CsPbVSe4 (space group Pnma); HSE06; computed least direct gap: 2.05 eV; computed band gap with spin-orbit coupling: 1.96 eV
Sc$_{2}$ZrCoPd$_{8}$ (space group P4/mmm), double counting: fixed, bands: r2scan, kelvin: 600; r²SCAN+DMFT at 600 K with a fixed double counting; magnetic ions' share of the states at the poorer edge of the gap by DMFT, taken as 0 if there is no gap or a wide band sets it: 0.00 %
Cu$_{5}$ScO$_{4}$ (space group P2$_{1}$/c); r2SCAN; net magnetic moment: 0.00 μB/atom
Co$_{3}$Ni (space group Fm$\bar{3}$m), double counting: fixed, bands: pbesol, kelvin: 600; PBEsol+DMFT at 600 K with a fixed double counting; magnetic ions' share of the states at the poorer edge of the gap by DMFT, taken as 0 if there is no gap or a wide band sets it: 0.00 %; mean lasting moment of the Co atoms by DMFT: 1.19 μB
SrInRuO$_{5}$ (space group C2/m); r2SCAN; density: 6.11 g/cm³; energy above competing phases: 50 meV/atom; cohesive energy: 4.97 eV/atom
In$_{12}$P$_{10}$S$_{3}$ (space group R3), (52$\bar{7}$0) surface plane; r²SCAN+rVV10 (remark: may be polar); surface energy: 0.85 J/m2
TiNb$_{2}$O$_{6}$ (space group P4$_{2}$/mnm); r²SCAN+U+rVV10; largest atomic moment: 0.73 μB; magnetisation: 0.22 T; size of the spin polarisation at Fermi level: 96 %; lead of parallel spins over the best other order: 11 meV per magnetic atom
Co$_{2}$Zr$_{2}$TaN$_{5}$ (space group P$\bar{3}$m1); r2SCAN; density: 7.08 g/cm³; cohesive energy: 6.27 eV/atom; states at Fermi level: 0.13 per eV per atom